Crystal & Symmetry & Functional & Result \\
\hline
TiV2O4 & Fd-3m & r2SCAN+U with independent particles and r2SCAN+U's gap & high-frequency dielectric constant ε$_∞$ in the independent-particle approximation 7.11; linear absorption coefficient at a wavelength of 589 nm 20.22 per μm; theoretical maximum solar cell efficiency for a film 50 nm thick 21.9 % \\
Cu$_3$Co$_3$Te$_2$O$_{12}$ & I2$_1$3 & r2SCAN+U with independent particles and r2SCAN+U's gap & high-frequency dielectric constant ε$_∞$ in the independent-particle approximation 4.85; linear absorption coefficient at a wavelength of 589 nm 5.24 per μm; theoretical maximum solar cell efficiency for a film 30 nm thick 7.1 % \\
CaVO$_2$ & R-3m & r2SCAN+U with independent particles and r2SCAN+U's gap & high-frequency dielectric constant ε$_∞$ in the independent-particle approximation 4.91; linear absorption coefficient at a wavelength of 589 nm 0.00 per μm; theoretical maximum solar cell efficiency for a film 30 nm thick 2.57 % \\
Al2V4O9 & P-3c1 & r2SCAN with independent particles and HSE06's gap & high-frequency dielectric constant ε$_∞$ in the independent-particle approximation 6.99; theoretical maximum solar cell efficiency for a film 30 nm thick 14.59 % \\
cadmium ferrite (CdFe$_2$O$_4$) & - & r2SCAN+U with independent particles and r2SCAN+U's gap & high-frequency dielectric constant ε$_∞$ in the independent-particle approximation 5.33; linear absorption coefficient at a wavelength of 589 nm 0.00 per μm; theoretical maximum solar cell efficiency for a film 30 nm thick 6.5 % \\
GdAl$_{22}$O$_{34}$ & P-1 & r2SCAN with independent particles and HSE06's gap & high-frequency dielectric constant ε$_∞$ in the independent-particle approximation 2.81; theoretical maximum solar cell efficiency for a film 30 nm thick 1.39 %; linear absorption coefficient at a wavelength of 589 nm 0.00 per μm \\
double perovskite Ba2MnWO6 & Fm-3m & r2SCAN+U with independent particles and r2SCAN+U's gap & high-frequency dielectric constant ε$_∞$ in the independent-particle approximation 4.91; linear absorption coefficient at a wavelength of 589 nm 0.00 per μm; theoretical maximum solar cell efficiency for a film 30 nm thick 1.15 % \\
AlVO$_3$ & R-3 & r2SCAN+U with independent particles and r2SCAN+U's gap & high-frequency dielectric constant ε$_∞$ in the independent-particle approximation 4.69; linear absorption coefficient at a wavelength of 589 nm 6.10 per μm; theoretical maximum solar cell efficiency for a film 30 nm thick 5.3 % \\
CuV$_5$O$_{12}$ & C2/m & r2SCAN+U with independent particles and r2SCAN+U's gap & high-frequency dielectric constant ε$_∞$ in the independent-particle approximation 8.27; linear absorption coefficient at a wavelength of 589 nm 10.52 per μm; theoretical maximum solar cell efficiency for a film 30 nm thick 1.75 % \\
CuV$_2$O$_6$ & P-1 & r2SCAN+U with independent particles and r2SCAN+U's gap & high-frequency dielectric constant ε$_∞$ in the independent-particle approximation 6.03 \\